Calculated properties

ZnTaNO2 (I4/mcm)
functional: mBEEF
hole conductivity effective mass (directional harmonic mean): 0.383 mₑ

titanium rhodium bismuth arsenide (Ti2Rh2BiAs) (P-4m2)
functional: r²SCAN
hole conductivity effective mass (directional harmonic mean): 0.561 mₑ

BTeF (Amm2)
functional: mBEEF
hole conductivity effective mass (directional harmonic mean): 0.634 mₑ

calcium tin sulfide (CaSn2S3) (P-3m1)
functional: MS0
hole conductivity effective mass (directional harmonic mean): 0.212 mₑ

strontium calcium tin selenide (SrCaSn4Se6) (C2/m)
functional: r2SCAN+rVV10
hole conductivity effective mass (directional harmonic mean): 0.159 mₑ

magnesium boron nitride (P4/mmm), input structure in space group P4/mmm
functional: rSCAN
remark: doubtful
hole conductivity effective mass (directional harmonic mean): 1.036 mₑ

Li2Nb2Se3Te (P3m1)
functional: MS-PBEl
hole conductivity effective mass (directional harmonic mean): 0.727 mₑ

rubidium sodium indium bromide (RbNaIn2Br4) (P2/m)
functional: GGA-PBEsol
hole conductivity effective mass (directional harmonic mean): 1.208 mₑ
G_H: 7.05 GPa
modulus of elasticity (Hill average): 18.78 GPa
Poisson's ratio (Hill): 0.331
longitudinal sound speed in the polycrystalline material: 2.645 km/s